First-principles data

SCAN gives MoReP₂ (space group P3̄m1) a volume of 14.1 Å³/atom. r2SCAN+rVV10 predicts that La₂NiGaSb₄ (space group P4̄m2) has a theoretical band gap of 0.00 eV. r²SCAN predicts that MoW₂N₃ (space group I4/mmm) has a volume of 10.3 Å³/atom. PET-OMat-S (machine-learned potential) predicts that ordered ZnSe₀.₅Te₀.₅ (space group P3m1) has a volume of 26.6 Å³/atom. HSE06 gives ordered Sc₀.₅Al₀.₅N (space group Pmc2₁) (67% unlike-species pairs, Pm ordering) (remark: doubtful: it includes the strain energy of another functional's geometry) an energy relative to the P3m1 order of -55.51 meV/atom. r²SCAN predicts that wurtzite aluminium nitride (space group P6₃mc) (+1.5% (0001) biaxial strain) has a lattice constant a of 3.153 Å, a lattice constant c of 4.936 Å, a density of 3.203 g/cm³, a mean distance to the nearest neighbour of 1.904 Å, a shortest distance from N to its first shell of neighbours of 1.904 Å and a longest distance from N to its first shell of neighbours of 1.906 Å. Measurements on unstrained AlN (P63mc) find a = 3.112, c = 4.98 Å. Measurements on unstrained AlN (wurtzite, P63mc) find a density of 3.26 g/cm³ (300 K). LDA predicts that W₂MoReS₈ (space group P6̄m2) (2 GPa) has a density of states within about 0.4 eV of the Fermi level of 0.295 states/eV per atom. HSE06 gives ordered Sn₀.₅Ge₀.₅Te (space group R3̄m) (+2% (112̄0) biaxial strain) a theoretical smallest direct gap of 0.270 eV.